DFT results

## glassy InGaZnO4, O atom (bonded to 3 In and 1 Zn at 2.06 to 2.24 Å), melt-quench model no. 8, without defects
r2SCAN with semicore states results
remark: such values missed their lab check; a learned potential made the glass; the sign means little, as η is near 1
¹⁷O quadrupolar coupling constant C_Q: -3.00 MHz